## Ir5Sn7 (#107), Ru substitutional on Ir (Ru_Ir) (9-fold site), substitution level 1/15
r²SCAN results
cell length a: 8.579 Å
unit-cell parameter c: 6.489 Å
average distance from the dopant site to its 9 nearest neighbors: 2.742 Å
relative variation of the volume per atom: -0.177 %